ZnO, v_Zn-Si_Zn pair, charge +1, spin 1/2, about C1 symmetry, nucleus: Zn with 4 O at 1.93 to 2.01 Å, 2.01 Å from the atom with the most spin by DD-PBE0 on HSE06 geometries → CQ(⁶⁷Zn) 16.8 MHz, Voronoi atomic spin population ρ 0.008 electrons
InGaZnO4 (P2/m, No. 10), point defect S_O, Ga and Zn ordered in rows, charge +1, spin 1/2, on the O site with 2 Ga and 2 Zn at a mean 2.03 Å, about Cs symmetry, nucleus: Zn with 4 O at 1.91 to 2.02 Å and 1 S at 2.46 Å, 2.46 Å from the atom with the most spin by DD-PBE0 on HSE06 geometries (remark: this charge is never the stable one) → CQ(⁶⁷Zn) -7.50 MHz, Voronoi atomic spin population ρ 0.041 electrons